Calculated properties

TiW2C3 [#164]; DFT-r2SCAN; net spin moment: 0.00 μ_B/atom
Al2H3F3 [R32]; DFT-r2SCAN; net spin moment: 0.00 μ_B/atom
Cd2SbAs [#29]; r²SCAN+rVV10; net spin moment: 0.00 μ_B/atom
Co3AlSi5 [#44]; DFT-r2SCAN; net spin moment: 0.00 μ_B/atom